DFT results

- bare RuAl(110) surface, surface Ru atom (bonded to 6 Al and 4 Ru, and to N of the adsorbate; 0.2 Å above the adsorbate-free surface's top heavy atom) beside intact adsorbed MeNH2, adsorbed at a surface density of 1.00 × 10¹⁴ per cm²: PBEsol ΔSCF on r2SCAN+rVV10 geometries (remark: its lab check passed, but had no case like this; its calibration, in a metal, may not carry over) BE(Ru 3d5/2) relative to the Fermi edge with single-line experimental calibration 278.92 eV
- Zr-Al compound Zr3Al (Pm-3m, No. 221), at stoichiometry: RPBE + transition-state theory with r2SCAN vibrations (remark: the same calculation in r2SCAN missed its lab check on diffusion in compounds; leaves out a mechanism that could be faster; a lower path may exist) Ea of the net-transport (non-tracer) diffusivity of Al at 300 °C 3.63 eV, log10 of the mass-transport (non-tracer) diffusion coefficient of Al in cm²/s at 100 °C -48.1, log10 of the mass-transport (non-tracer) diffusion coefficient of Al in cm²/s at 300 °C -31.0, log10 of the mass-transport (non-tracer) diffusion coefficient of Al in cm²/s at 400 °C -26.3
- yttrium–gallium co-doped tetragonal Hf0.5Zr0.5O2 (P42/nmc), on 6.25% and 6.25% of cation sites respectively, with 3.12% of O sites vacant as compensation, zero external stress, random alloy modelled by one Hf14Zr14Y2Ga2O62 SQS: r2SCAN+rVV10 (remark: this method missed its lab check; the tetragonal cell is distorted, and is tetragonal only on average; the cell is held, and may deform if free) orientationally averaged static dielectric constant, clamped cell 35.8, smallest principal component of the clamped static dielectric tensor 21.4, intermediate principal value of the clamped static dielectric tensor 41.6, highest principal component of the static clamped-strain permittivity 44.5
- a-La2O3, reaction La-O + HF → La-F + H-O of one molecule with one La-O bond, at one 2.39 Å bond picked for a low transition state and for a low product, with the attacked La bonded to 6 O, and the leaving O to 3 La at angles of 105° and 106° to the bond, in the product: r2SCAN+rVV10 (remark: a learned potential made the glass; other bonds change too; the molecule falls apart with no barrier; the attacked bond doesn't fully break) d(La–O) between the attacked and leaving atoms 2.64 Å, separation between the La under attack and the incoming molecule's F 2.59 Å, distance d(F–H) between the molecule's F and the H being transferred 2.58 Å, distance of the transferred hydrogen atom from the leaving oxygen atom 0.99 Å
- Sc-substituted wurtzite GaN (16.7% of all cation sites) with substitution limited to every second c-plane cation layer, Ga40Sc8N48 cell at zero stress, uniform ferroelectric switching through the h-BN-like structure: r2SCAN meta-GGA (remark: the same calculation in r2SCAN+rVV10 missed its lab check; real films switch at far lower fields) ideal coercive field from the steepest point of the switching energy profile, forward 34.4 MV/cm, intrinsic coercive field from max. dE/dP along the path, backward switching 34.4 MV/cm
- α-quartz SiO2 (P3221), C on Si's site next to a vacancy of Si, charge 0: r2SCAN meta-GGA Bader atomic charge at a single O site (distance to defect centre: 3.2 Å) -1.61 e, Bader atomic charge at a single O site (distance to defect centre: 3.3 Å) -1.61 e, Bader atomic charge at a single O site (distance to defect centre: 3.4 Å) -1.40 e, partial charge q from Bader analysis of one O atom 3.6 Å away from the defect center, the lower in signed value of 2 types there -1.60 e, net Bader charge of one oxygen atom located 3.6 Å from the center of the defect, for the higher-valued of 2 kinds of site there -1.39 e, Bader atomic charge at a single O site (distance to defect centre: 3.7 Å) -1.61 e
- V2AlC (vanadium aluminium carbide) (P63/mmc, No. 194), silicon at the aluminum position: PBEsol on r2SCAN geometries (remark: not checked against measurements) Si impurity formation energy, referenced to bulk Si and bulk Al -0.21 eV
- Lu-doped rocksalt Ga0.75Sc0.25N with 4.17% of the cation sites substituted, zero external stress, random alloy modelled by one Ga34Sc12Lu2N48 SQS: r2SCAN+rVV10 mean Bader charge on Ga atoms 1.70 e, mean Bader charge on Sc atoms 1.92 e, mean Bader charge on Lu atoms 1.98 e, mean Bader charge on N atoms -1.77 e